Computed values

With PBEsol on rescaled r2SCAN geometries, we obtain for argon trapped by the tantalum vacancy in tantalum carbide (TaC) in #225 (remark: not checked against measurements; the small cell strains the interstitial, raising its energy) a log10 of the vacancies per host atom needed to trap half of the Ar (100 °C) of -84.7, a log10 of the vacancies per host atom needed to trap half of the Ar (400 °C) of -46.4 and a log10 of the vacancies per host atom needed to trap half of the Ar (800 °C) of -28.7.